formula & space group & case & functional & remark & result \\
\hline
In2SeS & Pm & -3% uniaxial strain along [100] & MACE-MPA-0+D3(BJ) (machine-learned potential) & - & E$_{strained}$ − E$_{unstrained}$ 5.083 meV atom⁻¹; σ (uniaxial, tension positive) -1.844 GPa \\
Sb2 Te3 & R$\bar{3}$m & uniaxially strained by +1.5% along [11$\bar{2}$0], zero transverse strain & DFT (LDA) & - & E$_{strained}$ − E$_{unstrained}$ 1.821 meV atom⁻¹; σ (uniaxial, tension positive) 1.225 GPa \\
La1 Lu1 O3 & P3m1 & +4.5% [0001]/[1$\bar{1}$00] shear strain & CHGNet 0.3.0 (machine-learned potential) & - & E$_{strained}$ − E$_{unstrained}$ 4.826 meV atom⁻¹; shear stress 2.126 GPa \\
Au7Cu & C2/m & +2% biaxial strain in the (100) plane & DFT-PBEsol & doubtful & E$_{strained}$ − E$_{unstrained}$ 6.693 meV atom⁻¹ \\
InGaO3 & Cm & -1.5% uniaxial strain along [010] & PET-OMAD-S (machine-learned potential) & - & E$_{strained}$ − E$_{unstrained}$ 1.913 meV atom⁻¹; σ (uniaxial, tension positive) -3.385 GPa \\
Ge3Si3N8 & Pm & +1.5% biaxial strain in the (100) plane & PET-MAD-S 1.6 (machine-learned potential) & - & E$_{strained}$ − E$_{unstrained}$ 6.216 meV atom⁻¹; mean biaxial stress (tension positive) 5.802 GPa \\
ordered InGa$_{0.5}$Al$_{0.5}$O$_3$ & Cm & +2.25% [100]/[010] shear strain & optB88-vdW & - & E$_{strained}$ − E$_{unstrained}$ 0.882 meV atom⁻¹; shear stress 1.048 GPa \\
Lu1 O7 Si2 Y1 & C2 & -1.6% equibiaxial strain in (001) & DFT-PBE & - & E$_{strained}$ − E$_{unstrained}$ 4.681 meV atom⁻¹; mean biaxial stress (tension positive) -3.415 GPa \\
Cu5 La2 Ni5 & Amm2 & -4.5% equibiaxial strain in (001) & PET-OMat-S (machine-learned potential) & - & E$_{strained}$ − E$_{unstrained}$ 37.27 meV atom⁻¹; mean biaxial stress (tension positive) -9.368 GPa \\
TaS2 & - & sheet, -1.5% biaxial strain in its plane & PET-MAD-S 1.6 (machine-learned potential) & - & E$_{strained}$ − E$_{unstrained}$ 5.665 meV atom⁻¹; average in-plane stress σ$_{2D}$ (+ tensile, − compressive) -1.937 N/m \\
Cu2 Ga1 Sr1 & R$\bar{3}$m & uniaxial strain ε = +1% along [0001] & PET-MAD-S 1.6 (machine-learned potential) & - & E$_{strained}$ − E$_{unstrained}$ 0.379 meV atom⁻¹; σ (uniaxial, tension positive) 0.525 GPa \\
N7 V2 W5 & Amm2 & +4.5% [010]/[001] shear strain & PET-MAD-S 1.6 (machine-learned potential) & - & E$_{strained}$ − E$_{unstrained}$ 9.615 meV atom⁻¹; shear stress 7.244 GPa \\
C2 Mn5 & C2/c & -3% equibiaxial strain in (001) & MACE-MPA-0 (machine-learned potential) & - & E$_{strained}$ − E$_{unstrained}$ 18.54 meV atom⁻¹; mean biaxial stress (tension positive) -11.23 GPa \\
Na4 O8 S1 Se1 & F222 & uniaxially strained by -3.6% along [100], zero transverse strain & DFT-r2SCAN & - & E$_{strained}$ − E$_{unstrained}$ 4.956 meV atom⁻¹; σ (uniaxial, tension positive) -3.500 GPa \\
C1 Hf1 N1 Zr1 & P2$_1$/m & +1.12% [100]/[010] shear strain & MACE-MPA-0 (machine-learned potential) & - & E$_{strained}$ − E$_{unstrained}$ 0.850 meV atom⁻¹; shear stress 1.981 GPa \\
Ge4 N4 O1 S1 & Cm & -2% equibiaxial strain in (001) & MACE-MPA-0 (machine-learned potential) & - & E$_{strained}$ − E$_{unstrained}$ 7.193 meV atom⁻¹; mean biaxial stress (tension positive) -4.061 GPa \\